Relaxed structures from a DFT study of an adatom of Br on free-standing monolayer 2H-MoTe2

They can include metastable forms and reference structures, such as a clean host or a free molecule. Learned potentials proposed many of the starting structures, and made any amorphous part.

A slab (BrMo36Te72, net moment 1 μB), relaxed in HSE06:
109
Lattice="21.0747 0 0 -10.5374 18.2512 0 0 0 20" pbc="T T F"
Te -0.01 2.022 6.944
Te 3.513 2.022 6.885
Te 7.02 2.021 6.886
Te 10.529 2.021 6.891
Te 14.037 2.02 6.886
Te 17.548 2.021 6.89
Te -1.769 5.063 6.895
Te 1.751 5.073 6.885
Te 5.259 5.064 6.896
Te 8.774 5.065 6.885
Te 12.286 5.065 6.887
Te 15.8 5.064 6.9
Te -3.522 8.106 6.892
Te -0.011 8.1 6.904
Te 3.504 8.111 6.886
Te 7.017 8.108 6.885
Te 10.53 8.107 6.89
Te 14.042 8.107 6.889
Te -5.278 11.148 6.896
Te -1.767 11.147 6.892
Te 1.745 11.147 6.89
Te 5.258 11.149 6.891
Te 8.773 11.149 6.887
Te 12.285 11.149 6.889
Te -7.034 14.19 6.892
Te -3.524 14.19 6.892
Te -0.011 14.189 6.894
Te 3.502 14.19 6.889
Te 7.012 14.188 6.886
Te 10.529 14.193 6.9
Te -8.793 17.23 6.895
Te -5.285 17.234 6.904
Te -1.767 17.231 6.89
Te 1.746 17.23 6.889
Te 5.263 17.234 6.901
Te 8.768 17.229 6.89
Mo 3.49 0.004 8.687
Mo 7.02 -0.001 8.679
Mo 17.563 0 8.686
Mo 5.267 3.027 8.678
Mo 8.771 3.039 8.675
Mo 12.286 3.038 8.675
Mo 15.79 3.026 8.678
Mo 1.795 3.064 8.682
Mo 19.268 3.051 8.698
Mo -3.514 6.085 8.685
Mo -0.008 6.062 8.687
Mo 3.499 6.09 8.678
Mo 7.022 6.082 8.674
Mo 10.529 6.076 8.674
Mo 14.037 6.081 8.677
Mo -1.772 9.122 8.682
Mo 1.753 9.122 8.679
Mo 5.261 9.119 8.675
Mo 8.77 9.122 8.674
Mo 12.287 9.122 8.676
Mo 15.796 9.117 8.68
Mo -3.519 12.164 8.681
Mo -0.01 12.158 8.679
Mo 3.499 12.163 8.677
Mo 7.018 12.163 8.675
Mo 10.529 12.157 8.677
Mo 14.037 12.163 8.68
Mo -8.781 15.208 8.685
Mo -5.28 15.198 8.682
Mo -1.77 15.205 8.679
Mo 1.748 15.205 8.678
Mo 5.259 15.197 8.678
Mo 8.759 15.204 8.678
Mo -0.01 18.242 8.677
Mo 3.496 18.249 8.678
Mo 10.52 18.203 8.698
Te -0.015 2.019 10.395
Te 3.525 2.025 10.481
Te 7.024 2.024 10.469
Te 10.528 2.023 10.46
Te 14.033 2.022 10.469
Te 17.526 2.021 10.487
Te -1.771 5.077 10.488
Te 1.76 5.083 10.481
Te 5.264 5.067 10.457
Te 8.774 5.066 10.463
Te 12.283 5.064 10.464
Te 15.793 5.063 10.462
Te -3.525 8.111 10.473
Te -0.008 8.106 10.463
Te 3.508 8.113 10.469
Te 7.018 8.108 10.463
Te 10.528 8.106 10.459
Te 14.038 8.106 10.467
Te -5.279 11.148 10.465
Te -1.766 11.149 10.47
Te 1.747 11.149 10.467
Te 5.26 11.148 10.46
Te 8.771 11.147 10.464
Te 12.283 11.147 10.467
Te -7.032 14.185 10.473
Te -3.521 14.19 10.47
Te -0.01 14.19 10.463
Te 3.501 14.189 10.467
Te 7.011 14.184 10.469
Te 10.525 14.187 10.462
Te -8.783 17.221 10.488
Te -5.278 17.233 10.463
Te -1.765 17.232 10.467
Te 1.745 17.231 10.467
Te 5.257 17.231 10.462
Te 8.757 17.21 10.487
Br -0.69 1.63 13.115

A slab (BrMo36Te72, charge -1), relaxed in r2SCAN+rVV10:
109
Lattice="21.2375 0 0 -10.6187 18.3922 0 0 0 20" pbc="T T F"
Te -0.01 2.037 6.885
Te 3.539 2.035 6.866
Te 7.08 2.038 6.87
Te 10.62 2.038 6.87
Te 14.16 2.035 6.866
Te 17.71 2.037 6.886
Te -1.769 5.094 6.888
Te 1.763 5.113 6.865
Te 5.306 5.106 6.867
Te 8.85 5.106 6.866
Te 12.394 5.107 6.866
Te 15.937 5.113 6.866
Te -3.534 8.172 6.879
Te -0.004 8.172 6.879
Te 3.535 8.178 6.869
Te 7.077 8.176 6.866
Te 10.622 8.176 6.866
Te 14.165 8.178 6.87
Te -5.305 11.242 6.878
Te -1.769 11.241 6.881
Te 1.767 11.242 6.878
Te 5.305 11.243 6.87
Te 8.85 11.245 6.867
Te 12.394 11.244 6.87
Te -7.078 14.311 6.879
Te -3.539 14.305 6.882
Te 0 14.305 6.881
Te 3.54 14.311 6.879
Te 7.073 14.31 6.867
Te 10.627 14.31 6.866
Te -8.861 17.378 6.89
Te -5.314 17.368 6.88
Te -1.769 17.366 6.878
Te 1.775 17.368 6.879
Te 5.323 17.378 6.889
Te 8.85 17.383 6.885
Mo 1.773 3.067 8.648
Mo 15.926 3.067 8.648
Mo 8.85 15.324 8.649
Mo 3.539 0 8.673
Mo 14.16 0 8.672
Mo 17.709 0.006 8.694
Mo 21.227 0.007 8.694
Mo 5.31 3.062 8.659
Mo 8.85 3.063 8.661
Mo 12.39 3.062 8.659
Mo 19.469 3.054 8.694
Mo -3.537 6.131 8.672
Mo 0 6.13 8.672
Mo 3.537 6.132 8.659
Mo 7.079 6.131 8.657
Mo 10.62 6.131 8.657
Mo 14.163 6.132 8.659
Mo -5.306 9.197 8.668
Mo -1.769 9.198 8.674
Mo 1.768 9.197 8.668
Mo 5.308 9.198 8.661
Mo 8.85 9.197 8.657
Mo 12.392 9.198 8.661
Mo -7.076 12.263 8.669
Mo -3.538 12.263 8.675
Mo 0 12.263 8.674
Mo 3.539 12.263 8.668
Mo 7.077 12.264 8.659
Mo 10.622 12.264 8.659
Mo -8.848 15.328 8.673
Mo -5.307 15.326 8.675
Mo -1.769 15.326 8.675
Mo 1.769 15.326 8.674
Mo 5.31 15.329 8.673
Mo -3.539 18.39 8.669
Mo 0.001 18.39 8.669
Te 5.307 5.108 10.449
Te 12.392 5.108 10.45
Te 3.533 2.049 10.457
Te 7.077 2.046 10.457
Te 10.622 2.046 10.457
Te 14.167 2.049 10.457
Te 0.013 2.051 10.495
Te 17.686 2.051 10.494
Te -1.769 5.104 10.476
Te 1.771 5.1 10.457
Te 8.85 5.11 10.451
Te 15.929 5.101 10.456
Te -3.539 8.171 10.465
Te 0.001 8.171 10.465
Te 3.541 8.171 10.456
Te 7.08 8.174 10.451
Te 10.619 8.174 10.451
Te 14.159 8.171 10.456
Te -5.31 11.239 10.464
Te -1.769 11.24 10.469
Te 1.772 11.239 10.464
Te 5.313 11.241 10.457
Te 8.85 11.243 10.45
Te 12.386 11.241 10.457
Te -7.081 14.306 10.466
Te -3.539 14.305 10.47
Te 0.001 14.305 10.47
Te 3.543 14.306 10.466
Te 7.088 14.31 10.457
Te 10.612 14.309 10.457
Te -8.853 17.373 10.477
Te -5.311 17.373 10.466
Te -1.769 17.373 10.464
Te 1.773 17.373 10.466
Te 5.314 17.373 10.477
Te 8.85 17.357 10.496
Br 19.468 1.019 13.135

A slab (BrMo36Te72, charge -1), relaxed in r2SCAN+rVV10:
109
Lattice="21.2375 0 0 -10.6187 18.3922 0 0 0 20" pbc="T T F"
Te 0 2.031 6.805
Te 3.532 2.04 6.802
Te 7.075 2.04 6.797
Te 10.619 2.041 6.797
Te 14.162 2.04 6.797
Te 17.706 2.039 6.801
Te -1.766 5.103 6.799
Te 1.767 5.104 6.799
Te 5.305 5.107 6.798
Te 8.847 5.108 6.798
Te 12.39 5.108 6.797
Te 15.933 5.107 6.796
Te -3.537 8.174 6.797
Te 0.001 8.173 6.798
Te 3.538 8.174 6.799
Te 7.078 8.176 6.798
Te 10.619 8.177 6.798
Te 14.16 8.176 6.797
Te -5.309 11.243 6.798
Te -1.769 11.24 6.797
Te 1.77 11.24 6.798
Te 5.31 11.242 6.799
Te 8.848 11.245 6.799
Te 12.389 11.245 6.799
Te -7.082 14.311 6.8
Te -3.541 14.306 6.798
Te 0 14.305 6.797
Te 3.541 14.306 6.799
Te 7.083 14.311 6.802
Te 10.619 14.314 6.803
Te -8.859 17.375 6.805
Te -5.316 17.37 6.8
Te -1.772 17.369 6.798
Te 1.772 17.369 6.798
Te 5.316 17.369 6.799
Te 8.859 17.375 6.804
Mo -0.001 -0.002 8.617
Mo -1.762 3.063 8.593
Mo 1.762 3.064 8.593
Mo 5.308 3.064 8.59
Mo 8.848 3.063 8.589
Mo 12.39 3.063 8.589
Mo 15.93 3.064 8.588
Mo -3.536 6.131 8.59
Mo 0.001 6.133 8.592
Mo 3.536 6.13 8.592
Mo 7.076 6.131 8.59
Mo 10.619 6.131 8.589
Mo 14.161 6.131 8.589
Mo -5.307 9.198 8.59
Mo -1.768 9.198 8.59
Mo 1.769 9.198 8.591
Mo 5.308 9.198 8.592
Mo 8.848 9.199 8.591
Mo 12.39 9.199 8.59
Mo -7.077 12.265 8.592
Mo -3.537 12.262 8.591
Mo 0 12.262 8.591
Mo 3.538 12.262 8.592
Mo 7.078 12.264 8.593
Mo 10.619 12.264 8.591
Mo -8.846 15.334 8.594
Mo -5.308 15.326 8.593
Mo -1.769 15.325 8.591
Mo 1.769 15.325 8.591
Mo 5.308 15.326 8.594
Mo 8.848 15.336 8.594
Mo -7.085 18.387 8.592
Mo -3.541 18.39 8.591
Mo 0 18.39 8.59
Mo 3.542 18.39 8.591
Mo 7.085 18.386 8.592
Te 0 2.037 10.418
Te 3.533 2.04 10.391
Te 7.075 2.042 10.384
Te 10.619 2.042 10.383
Te 14.164 2.042 10.383
Te 17.704 2.04 10.39
Te -1.766 5.104 10.388
Te 1.766 5.104 10.389
Te 5.306 5.106 10.384
Te 8.848 5.108 10.382
Te 12.391 5.108 10.381
Te 15.932 5.106 10.383
Te -3.537 8.173 10.383
Te 0 8.174 10.386
Te 3.538 8.173 10.385
Te 7.078 8.175 10.384
Te 10.619 8.176 10.383
Te 14.16 8.175 10.382
Te -5.309 11.241 10.384
Te -1.769 11.24 10.385
Te 1.769 11.24 10.386
Te 5.309 11.242 10.386
Te 8.85 11.245 10.386
Te 12.388 11.245 10.385
Te -7.081 14.311 10.39
Te -3.54 14.305 10.386
Te 0 14.305 10.385
Te 3.54 14.306 10.387
Te 7.082 14.312 10.39
Te 10.619 14.313 10.393
Te -8.854 17.374 10.42
Te -5.316 17.37 10.389
Te -1.772 17.37 10.385
Te 1.772 17.37 10.384
Te 5.316 17.37 10.389
Te 8.853 17.374 10.421
Br 10.606 18.356 13.204

A slab (BrMo36Te72, charge -1), relaxed in HSE06:
109
Lattice="21.0747 0 0 -10.5374 18.2512 0 0 0 20" pbc="T T F"
Te 0 2.016 6.797
Te 3.505 2.024 6.794
Te 7.022 2.025 6.788
Te 10.538 2.026 6.789
Te 14.054 2.025 6.789
Te 17.57 2.024 6.794
Te -1.752 5.065 6.793
Te 1.753 5.064 6.792
Te 5.264 5.069 6.788
Te 8.78 5.069 6.789
Te 12.296 5.069 6.789
Te 15.811 5.069 6.789
Te -3.51 8.111 6.791
Te 0 8.111 6.791
Te 3.51 8.111 6.791
Te 7.023 8.113 6.789
Te 10.538 8.114 6.789
Te 14.052 8.113 6.789
Te -5.268 11.156 6.791
Te -1.756 11.154 6.791
Te 1.756 11.154 6.79
Te 5.268 11.156 6.79
Te 8.78 11.158 6.788
Te 12.295 11.158 6.788
Te -7.028 14.201 6.791
Te -3.513 14.196 6.79
Te 0 14.195 6.79
Te 3.514 14.196 6.79
Te 7.028 14.202 6.792
Te 10.538 14.204 6.793
Te -8.791 17.243 6.796
Te -5.275 17.237 6.791
Te -1.758 17.236 6.79
Te 1.759 17.236 6.79
Te 5.275 17.237 6.791
Te 8.792 17.243 6.797
Mo 0.001 -0.001 8.603
Mo 7.023 -0.002 8.575
Mo -1.748 3.039 8.578
Mo 1.749 3.039 8.578
Mo 5.268 3.042 8.573
Mo 8.78 3.04 8.573
Mo 12.295 3.04 8.574
Mo 15.807 3.042 8.574
Mo -3.51 6.083 8.576
Mo 0 6.086 8.578
Mo 3.51 6.083 8.576
Mo 7.022 6.084 8.573
Mo 10.538 6.084 8.573
Mo 14.053 6.084 8.574
Mo -5.267 9.127 8.576
Mo -1.755 9.127 8.577
Mo 1.755 9.127 8.577
Mo 5.267 9.127 8.575
Mo 8.78 9.128 8.573
Mo 12.295 9.128 8.574
Mo -7.024 12.17 8.575
Mo -3.511 12.168 8.577
Mo 0 12.168 8.577
Mo 3.511 12.168 8.576
Mo 7.025 12.17 8.575
Mo 10.537 12.169 8.573
Mo -8.779 15.218 8.577
Mo -5.267 15.208 8.577
Mo -1.756 15.208 8.576
Mo 1.756 15.208 8.576
Mo 5.267 15.208 8.577
Mo 8.78 15.218 8.578
Mo -7.031 18.246 8.577
Mo 0 18.249 8.575
Mo 3.515 18.249 8.575
Mo 7.031 18.246 8.577
Te 0 2.021 10.398
Te 3.508 2.025 10.366
Te 7.021 2.027 10.361
Te 10.538 2.027 10.36
Te 14.054 2.026 10.361
Te 17.567 2.025 10.367
Te -1.752 5.064 10.366
Te 1.753 5.064 10.366
Te 5.266 5.067 10.361
Te 8.78 5.069 10.359
Te 12.295 5.069 10.359
Te 15.81 5.067 10.362
Te -3.511 8.11 10.363
Te 0 8.111 10.365
Te 3.511 8.11 10.362
Te 7.024 8.112 10.36
Te 10.537 8.114 10.359
Te 14.051 8.112 10.361
Te -5.269 11.156 10.362
Te -1.756 11.154 10.364
Te 1.757 11.154 10.363
Te 5.27 11.156 10.362
Te 8.782 11.158 10.361
Te 12.293 11.158 10.361
Te -7.028 14.202 10.365
Te -3.513 14.196 10.364
Te 0 14.196 10.363
Te 3.513 14.196 10.364
Te 7.028 14.202 10.365
Te 10.538 14.201 10.367
Te -8.786 17.24 10.399
Te -5.276 17.237 10.365
Te -1.758 17.237 10.361
Te 1.759 17.237 10.362
Te 5.276 17.237 10.365
Te 8.787 17.24 10.399
Br -10.529 18.234 13.212

A slab (BrMo36Te72, charge +1, net moment 2 μB), relaxed in HSE06:
109
Lattice="21.0747 0 0 -10.5374 18.2512 0 0 0 20" pbc="T T F"
Te -0.005 2.029 6.923
Te 3.519 2.039 6.912
Te 7.025 2.027 6.923
Te 10.538 2.029 6.915
Te 14.052 2.029 6.916
Te 17.565 2.027 6.928
Te -1.755 5.071 6.922
Te 1.754 5.062 6.932
Te 5.269 5.076 6.915
Te 8.784 5.072 6.916
Te 12.295 5.069 6.916
Te 15.806 5.072 6.919
Te -3.512 8.11 6.922
Te -0.002 8.111 6.923
Te 3.512 8.112 6.921
Te 7.023 8.111 6.916
Te 10.537 8.113 6.916
Te 14.053 8.112 6.918
Te -5.27 11.155 6.923
Te -1.756 11.154 6.921
Te 1.754 11.151 6.921
Te 5.266 11.154 6.918
Te 8.779 11.153 6.915
Te 12.296 11.156 6.925
Te -7.025 14.195 6.921
Te -3.518 14.196 6.931
Te -0.003 14.195 6.919
Te 3.513 14.195 6.92
Te 7.029 14.198 6.93
Te 10.533 14.195 6.918
Te -5.257 17.238 6.912
Te -1.749 17.237 6.915
Te 1.756 17.235 6.918
Te 5.264 17.237 6.914
Te 8.777 17.237 6.917
Te -8.782 17.236 6.974
Mo 3.562 0.03 8.708
Mo 10.541 0.003 8.705
Mo 14.048 0.001 8.705
Mo 21.032 0.018 8.728
Mo -1.751 3.048 8.716
Mo 1.758 3.023 8.718
Mo 8.784 3.046 8.705
Mo 12.295 3.04 8.705
Mo 15.804 3.046 8.708
Mo 5.268 3.055 8.708
Mo -3.512 6.081 8.711
Mo -0.004 6.086 8.714
Mo 3.517 6.085 8.71
Mo 7.026 6.083 8.706
Mo 10.541 6.086 8.705
Mo 14.047 6.086 8.707
Mo -5.268 9.126 8.71
Mo -1.759 9.128 8.712
Mo 1.755 9.123 8.711
Mo 5.271 9.129 8.708
Mo 8.777 9.126 8.705
Mo 12.295 9.122 8.707
Mo -7.022 12.175 8.715
Mo -3.512 12.161 8.713
Mo 0 12.169 8.71
Mo 3.51 12.167 8.709
Mo 7.024 12.159 8.709
Mo 10.53 12.17 8.707
Mo -5.28 15.219 8.717
Mo -1.755 15.216 8.71
Mo 1.755 15.205 8.708
Mo 5.266 15.216 8.709
Mo 8.789 15.218 8.718
Mo 12.288 15.16 8.728
Mo -3.502 18.24 8.708
Mo 7.018 18.237 8.707
Te -8.789 17.232 10.426
Te -0.007 2.041 10.52
Te 3.527 2.046 10.512
Te 7.029 2.029 10.49
Te 10.539 2.03 10.495
Te 14.049 2.029 10.496
Te 17.558 2.025 10.494
Te -1.758 5.074 10.506
Te 1.757 5.067 10.496
Te 5.273 5.077 10.501
Te 8.785 5.072 10.494
Te 12.293 5.068 10.495
Te 15.803 5.071 10.498
Te -3.513 8.11 10.5
Te -0.001 8.113 10.502
Te 3.515 8.113 10.498
Te 7.025 8.11 10.496
Te 10.536 8.112 10.494
Te 14.05 8.111 10.499
Te 8.779 11.149 10.499
Te -5.268 11.151 10.503
Te -1.754 11.154 10.503
Te 1.755 11.152 10.499
Te 5.266 11.153 10.5
Te 12.291 11.151 10.495
Te -7.015 14.187 10.521
Te -3.512 14.196 10.496
Te -0.001 14.197 10.499
Te 3.512 14.196 10.498
Te 7.023 14.194 10.496
Te 10.523 14.174 10.519
Te -5.247 17.241 10.511
Te -1.746 17.24 10.501
Te 1.756 17.237 10.494
Te 5.26 17.239 10.501
Te 8.755 17.239 10.52
Br -9.53 16.793 13.088

A slab (BrMo36Te72, net moment 1 μB), relaxed in HSE06:
109
Lattice="21.0747 0 0 -10.5374 18.2512 0 0 0 20" pbc="T T F"
Te -0.008 2.025 6.946
Te 3.515 2.023 6.91
Te 7.028 2.026 6.912
Te 10.537 2.026 6.916
Te 14.047 2.023 6.917
Te -1.758 5.057 6.935
Te 1.751 5.076 6.913
Te 5.265 5.069 6.916
Te 8.782 5.069 6.913
Te 12.297 5.068 6.921
Te 15.809 5.075 6.918
Te -3.51 8.103 6.932
Te -0.004 8.104 6.931
Te 3.51 8.115 6.914
Te 7.023 8.113 6.912
Te 10.539 8.112 6.913
Te 14.051 8.113 6.917
Te -5.268 11.152 6.921
Te -1.756 11.152 6.921
Te 1.755 11.154 6.922
Te 5.264 11.154 6.914
Te 8.78 11.157 6.916
Te 12.297 11.152 6.912
Te -7.03 14.2 6.925
Te -3.512 14.194 6.918
Te 0.001 14.195 6.921
Te 3.517 14.202 6.93
Te 7.017 14.197 6.913
Te 10.543 14.196 6.91
Te -8.793 17.245 6.928
Te -5.276 17.239 6.925
Te -1.755 17.237 6.92
Te 1.765 17.239 6.931
Te 5.28 17.245 6.933
Te 8.78 17.246 6.946
Te 17.568 2.025 6.95
Mo 0.003 -0.001 8.74
Mo 3.497 0.002 8.713
Mo 7.025 0.004 8.704
Mo 10.537 0.004 8.708
Mo 14.065 0.002 8.721
Mo 17.56 -0.002 8.743
Mo -1.755 3.044 8.744
Mo 5.271 3.034 8.699
Mo 8.781 3.041 8.702
Mo 12.291 3.035 8.706
Mo 1.776 3.052 8.694
Mo 15.787 3.053 8.701
Mo -0.007 6.069 8.719
Mo 3.507 6.09 8.701
Mo 7.026 6.085 8.698
Mo 10.536 6.085 8.701
Mo 14.055 6.09 8.706
Mo 17.568 6.07 8.722
Mo -1.757 9.129 8.713
Mo 1.759 9.124 8.708
Mo 5.267 9.126 8.701
Mo 8.781 9.125 8.698
Mo 12.294 9.126 8.703
Mo 15.803 9.124 8.709
Mo -3.512 12.168 8.708
Mo -0.002 12.168 8.709
Mo 3.515 12.166 8.708
Mo 7.017 12.17 8.7
Mo 10.545 12.17 8.699
Mo 14.046 12.165 8.705
Mo -8.79 15.222 8.713
Mo -5.266 15.208 8.707
Mo -1.756 15.208 8.707
Mo 1.753 15.208 8.712
Mo 5.277 15.222 8.718
Mo 8.782 15.188 8.694
Te 0.014 2.033 10.517
Te 3.515 2.033 10.496
Te 7.026 2.03 10.492
Te 10.534 2.03 10.495
Te 14.047 2.034 10.503
Te 17.547 2.037 10.52
Te -1.755 5.074 10.53
Te 1.764 5.067 10.498
Te 5.268 5.069 10.482
Te 8.78 5.071 10.488
Te 12.292 5.07 10.487
Te 15.799 5.069 10.503
Te -3.515 8.111 10.499
Te 0.003 8.11 10.497
Te 3.516 8.112 10.494
Te 7.026 8.111 10.487
Te 10.535 8.112 10.488
Te 14.046 8.113 10.496
Te -5.271 11.154 10.494
Te -1.757 11.156 10.499
Te 1.757 11.153 10.495
Te 5.27 11.151 10.493
Te 8.781 11.155 10.482
Te 12.292 11.152 10.492
Te -7.027 14.195 10.491
Te -3.512 14.195 10.496
Te -0.003 14.195 10.499
Te 3.515 14.194 10.496
Te 7.03 14.191 10.497
Te 10.534 14.191 10.496
Te -8.775 17.234 10.523
Te -5.269 17.24 10.491
Te -1.758 17.238 10.493
Te 1.756 17.239 10.497
Te 5.265 17.234 10.529
Te 8.783 17.221 10.517
Br 19.36 1.012 13.09

A slab (BrMo36Te72, net moment 1 μB), relaxed in HSE06:
109
Lattice="21.0747 0 0 -10.5374 18.2512 0 0 0 20" pbc="T T F"
Te 0 2.025 6.891
Te 3.51 2.017 6.901
Te 7.024 2.019 6.889
Te 10.536 2.019 6.889
Te 14.051 2.018 6.9
Te 17.561 2.025 6.891
Te -1.757 5.058 6.902
Te 1.755 5.066 6.887
Te 5.268 5.061 6.887
Te 8.78 5.06 6.891
Te 12.293 5.061 6.887
Te 15.806 5.066 6.886
Te -3.512 8.105 6.889
Te -0.002 8.105 6.889
Te 3.51 8.104 6.891
Te 7.024 8.102 6.886
Te 10.537 8.102 6.886
Te 14.051 8.105 6.891
Te -5.269 11.149 6.89
Te -1.757 11.148 6.895
Te 1.755 11.148 6.89
Te 5.264 11.143 6.887
Te 8.78 11.146 6.897
Te 12.296 11.143 6.887
Te -7.031 14.193 6.905
Te -3.514 14.19 6.893
Te 0 14.19 6.892
Te 3.517 14.193 6.904
Te 7.019 14.18 6.886
Te 10.542 14.18 6.886
Te -8.781 17.233 6.896
Te -5.269 17.23 6.893
Te -1.757 17.23 6.896
Te 1.755 17.23 6.893
Te 5.267 17.233 6.896
Te 8.781 17.231 6.945
Mo 0.033 0.021 8.699
Mo 17.528 0.021 8.698
Mo 1.749 3.046 8.679
Mo 5.273 3.036 8.678
Mo 8.78 3.031 8.677
Mo 12.288 3.036 8.677
Mo 15.811 3.046 8.678
Mo 19.318 3.023 8.687
Mo 0.005 6.081 8.679
Mo 3.512 6.074 8.676
Mo 7.022 6.077 8.675
Mo 10.539 6.077 8.675
Mo 14.049 6.074 8.675
Mo 17.556 6.08 8.679
Mo -5.266 9.121 8.677
Mo -1.757 9.117 8.678
Mo 1.752 9.121 8.677
Mo 5.27 9.118 8.675
Mo 8.78 9.111 8.675
Mo 12.291 9.118 8.676
Mo -3.516 12.163 8.68
Mo 0.002 12.163 8.68
Mo 3.513 12.154 8.68
Mo 7.012 12.158 8.679
Mo 10.548 12.158 8.679
Mo 14.047 12.154 8.68
Mo 8.78 15.147 8.683
Mo -5.265 15.207 8.683
Mo -1.757 15.199 8.681
Mo 1.751 15.207 8.683
Mo 5.282 15.209 8.688
Mo 12.279 15.209 8.689
Mo -7.024 18.234 8.686
Mo -3.516 18.246 8.681
Mo 0.002 18.246 8.68
Mo 3.51 18.234 8.685
Te 8.78 17.237 10.395
Te 0.012 2.044 10.488
Te 3.512 2.025 10.463
Te 7.025 2.022 10.468
Te 10.536 2.022 10.467
Te 14.048 2.025 10.462
Te 17.549 2.044 10.487
Te -1.757 5.065 10.463
Te 1.758 5.07 10.469
Te 5.269 5.063 10.465
Te 8.781 5.063 10.46
Te 12.292 5.063 10.464
Te 15.802 5.069 10.469
Te -3.513 8.106 10.467
Te -0.001 8.106 10.467
Te 3.512 8.104 10.461
Te 7.024 8.102 10.464
Te 10.537 8.102 10.464
Te 14.049 8.103 10.461
Te -5.269 11.145 10.468
Te -1.757 11.147 10.464
Te 1.755 11.146 10.468
Te 5.264 11.138 10.469
Te 8.78 11.14 10.458
Te 12.296 11.138 10.469
Te -7.027 14.187 10.464
Te -3.512 14.188 10.471
Te -0.001 14.188 10.47
Te 3.513 14.187 10.464
Te 7.015 14.168 10.481
Te 10.546 14.168 10.482
Te -8.768 17.229 10.489
Te -5.264 17.23 10.474
Te -1.757 17.231 10.465
Te 1.75 17.23 10.473
Te 5.254 17.229 10.488
Br 8.782 18.021 13.114

A slab (BrMo36Te72, charge -1), relaxed in HSE06:
109
Lattice="21.0747 0 0 -10.5374 18.2512 0 0 0 20" pbc="T T F"
Te 0.009 2.017 6.887
Te 3.514 2.035 6.864
Te 7.03 2.031 6.863
Te 10.547 2.031 6.862
Te 14.063 2.031 6.863
Te 17.579 2.035 6.863
Te -1.742 5.072 6.873
Te 1.761 5.072 6.873
Te 5.273 5.077 6.865
Te 8.788 5.077 6.862
Te 12.305 5.077 6.862
Te 15.82 5.077 6.865
Te -3.5 8.119 6.87
Te 0.009 8.117 6.873
Te 3.519 8.119 6.871
Te 7.03 8.12 6.865
Te 10.547 8.122 6.863
Te 14.063 8.12 6.865
Te -5.26 11.165 6.873
Te -1.747 11.159 6.873
Te 1.766 11.159 6.873
Te 5.279 11.165 6.873
Te 8.785 11.165 6.863
Te 12.308 11.165 6.863
Te -7.03 14.21 6.887
Te -3.509 14.199 6.873
Te 0.009 14.198 6.871
Te 3.527 14.199 6.873
Te 7.049 14.209 6.887
Te 10.547 14.216 6.886
Te -8.785 17.235 6.887
Te -5.262 17.235 6.864
Te -1.748 17.238 6.865
Te 1.766 17.238 6.865
Te 5.28 17.235 6.863
Te 8.803 17.235 6.886
Mo 3.523 0.006 8.642
Mo 7.034 0.003 8.648
Mo 10.547 0.003 8.649
Mo 14.06 0.002 8.648
Mo 17.57 0.006 8.641
Mo 5.275 3.048 8.648
Mo 8.79 3.047 8.646
Mo 12.304 3.047 8.646
Mo 15.818 3.048 8.648
Mo 7.032 6.091 8.649
Mo 10.547 6.09 8.646
Mo 14.061 6.09 8.649
Mo 8.788 9.133 8.648
Mo 12.305 9.133 8.648
Mo 10.547 12.171 8.641
Mo -1.746 3.047 8.661
Mo 1.765 3.047 8.661
Mo -3.501 6.09 8.655
Mo 0.009 6.091 8.66
Mo 3.52 6.09 8.655
Mo -5.258 9.133 8.655
Mo -1.746 9.132 8.659
Mo 1.764 9.132 8.659
Mo 5.276 9.133 8.655
Mo -7.015 12.173 8.661
Mo -3.502 12.172 8.66
Mo 0.009 12.172 8.659
Mo 3.52 12.172 8.66
Mo 7.034 12.174 8.661
Mo -8.782 15.221 8.688
Mo -5.26 15.214 8.661
Mo -1.747 15.213 8.655
Mo 1.766 15.213 8.655
Mo 5.278 15.214 8.661
Mo 8.801 15.221 8.688
Mo -10.528 18.245 8.688
Te 3.522 2.026 10.44
Te 7.032 2.032 10.432
Te 10.547 2.034 10.432
Te 14.061 2.032 10.431
Te 17.571 2.026 10.439
Te -1.748 5.074 10.445
Te 1.766 5.074 10.445
Te 5.278 5.073 10.437
Te 8.791 5.075 10.432
Te 12.303 5.075 10.432
Te 15.815 5.073 10.437
Te -3.504 8.116 10.442
Te 0.009 8.117 10.447
Te 3.523 8.117 10.442
Te 7.037 8.119 10.437
Te 10.547 8.12 10.431
Te 14.057 8.119 10.436
Te -5.261 11.159 10.445
Te -1.747 11.159 10.446
Te 1.765 11.159 10.447
Te 5.28 11.159 10.445
Te 8.798 11.162 10.439
Te 12.296 11.162 10.439
Te -3.504 14.202 10.445
Te 0.009 14.202 10.442
Te 3.523 14.202 10.445
Te -5.266 17.247 10.44
Te -1.749 17.244 10.437
Te 1.768 17.244 10.437
Te 5.285 17.247 10.439
Te 0.009 2.033 10.458
Te -7.016 14.201 10.458
Te 7.035 14.202 10.458
Te 10.546 14.187 10.484
Te -8.76 17.25 10.484
Te 8.778 17.249 10.484
Br 10.54 16.225 13.138
